Si dangling bond backed by two Si and one Ge near the interface of the HfO₂/SiO₂ stack on Si₀.₇₅Ge₀.₂₅(001) strained to Si, 0.4 Å into the Si0.75Ge0.25 from interface 1, the upper (001) face of Si0.75Ge0.25 against SiO2, total charge 0, reaction: Si• + HCl → Si-Cl + H by HISS (remark: one path at one site in one model; an end point may not be fully relaxed; not checked against measurements) => reaction energy at infinite separation of reactants and products 0.41 eV
Si dangling-bond site (neighbours: two O, one Ge) near the SiO₂-on-Ge(001) interface, 1.1 Å into the amorphous SiO2 from interface 2, total charge 0, reaction: Si• + HF → Si-F + H by r2SCAN+rVV10 (remark: one path at one site in one model; not checked against measurements) => reaction energy at infinite separation of reactants and products -0.63 eV
an N dangling bond (backed by three Ga) near the interface of HfO2 on GaN(0001), 1.1 Å into the GaN from interface 2, the N face, (000-1), of GaN against HfO2, total charge 0, reaction: N• + H2 → N-H + H by DFT (r2SCAN) (remark: one path at one site in one model; not checked against measurements) => reaction energy at infinite separation of reactants and products 0.13 eV